DFT results

formula, symmetry, system, functional, result
Si4GeC3, P-43m, -, OFR2, volume 12.7 Å³ per atom
ReIr3, P6_3/mmc, -, r2SCAN meta-GGA, formation energy -0.14 eV per atom
hexagonal Co2Ge, P63/mmc, -, HSE12, volume 11.1 Å³ per atom
Cu2GaBS4, I-4, +4.5% axial strain in the [100] direction, r2SCAN+SOC, "energy relative to the unstrained cell 9.197 meV/atom; uniaxial stress, positive in tension 4.123 GPa"